Simulation summary

When Bi30 Mo1 S8 Sb1 Se40 (P1, triclinic) is calculated with r2SCAN+rVV10, the formation energy is -0.35 eV/atom.